TaO2Cl [P4_2/mmc], at 4.5 GPa
functional: DFT (PBE)
V/N: 18.7 A^3/atom

ordered In0.25Ga0.75Te0.25Se0.75 [P3m1], +1.5% biaxial strain in the (0001) plane
functional: PBE+D3(BJ)
V/N: 27.6 A^3/atom